Simulation summary

Formula  Space group  Method  Result  experimental value
Ba2RhZn6  P-3m1  r²SCAN  g(EF) 0.49 per eV per atom  -
MgZn3Al12  P4/mmm  r²SCAN  interband ε2 at 3 eV 7.5; interband ε2 at 5 eV 1.4  -
C15 HfW2  Fd-3m  r²SCAN  interband ε2 at 0.5 eV 13; interband ε2 at 0.75 eV 15; interband ε2 at 1 eV 29; interband ε2 at 1.25 eV 29; interband ε2 at 1.5 eV 30; interband ε2 at 2 eV 33  -
AgSnTeSe4  Imma  r²SCAN+rVV10  interband ε2 at 0.5 eV 11; interband ε2 at 0.75 eV 10; interband ε2 at 1 eV 4.1; interband ε2 at 1.25 eV 8.3; interband ε2 at 1.5 eV 8.2; interband ε2 at 2 eV 14  -
Ca2Pt4Sn3Bi  P-4m2  r²SCAN  Bi quadrupolar coupling magnitude 299 MHz; highest Bi NQR frequency 49.9 MHz  -
La3NiBi  Pnma  r²SCAN+rVV10  volume per atom 30 A^3/atom  -
FeCr2Se4  C2/m  r²SCAN  energy above the convex hull 23 meV atom⁻¹; cohesive energy 3.80 eV/atom; theoretical density 5.81 g cm⁻³  density 5.71 g/cm³ (monoclinic, NiAs-related, X-ray)
orthorhombic bismuth chromite  -  r²SCAN+U shifted to the HSE06 gap  photon energy at which the direct absorption coefficient reaches 1 μm⁻¹ 3.63 eV; theoretical absorption onset relative to the band gap 0.33 eV; photon energy at which the direct absorption coefficient reaches 10 μm⁻¹ 3.87 eV; linear absorption coefficient (direct transitions, 589 nm) 0.00 per μm; ideal solar conversion efficiency of a 0.5 micron thick PV cell without phonon-assisted absorption 0.7 %  -
Ba8RhAu2Sb  P2/m  r²SCAN  g(EF) 0.60 per eV per atom  -
RhGa12Al6  P-1  r²SCAN  4d-projected electron count per Rh site in the occupied bands 8.5; DOS-weighted average of E − EF over occupied Rh 4d states -3.62 eV; 4s-projected electron count per Ga site in the occupied bands 1.1; DOS-weighted average of E − EF over occupied Ga 4s states -5.92 eV; 4p-projected electron count per Ga site in the occupied bands 1.9; DOS-weighted average of E − EF over occupied Ga 4p states -4.06 eV  -
KSrLaBr6  P-31c  HSE  theoretical direct band gap 5.67 eV; theoretical SOC-corrected band gap 5.48 eV; theoretical direct gap Eg,dir with spin-orbit coupling included 5.61 eV  -
Ni6Zn2B  Fm-3m  r²SCAN  mean Ni Bader volume 11.2 Å³; mean Zn Bader volume 11.1 Å³; mean B Bader volume 6.5 Å³  -
Cs4KZn3F12  Im-3m  r²SCAN  g(EF) 0.28 per eV per atom  -
Hf2ZrTi3N6  C2/m  HSE  theoretical energy gap 0.0 eV  -
Ca2MgRh3  P6_3/mmc  r²SCAN  formation energy from the elements -0.4 eV/atom  -
SrRh4Ge6  I-42m  r²SCAN  Re(ε) at 633 nm 15; imaginary part of the dielectric constant at a wavelength of 633 nm 20  -